the reaction AlH(CH3)2* → AlH(CH3)* + CH3* on Al/Sc-terminated Al3Sc(111) precovered with 2.5 (MeCp) per nm² (supercell area of 2.03 nm²) was studied in rev-vdW-DF2 (remark: the surface itself rearranges; may include a further rebuilding of the surface), where its breaking Al-C bond distance at the TS equals 2.59 Å, its magnitude of the TS imaginary frequency with the slab atoms held fixed equals 151 cm⁻¹, its net Bader charge of the adsorbate at the transition state equals -1.03 e and its zero-point energy contribution to the forward activation barrier equals -0.03 eV.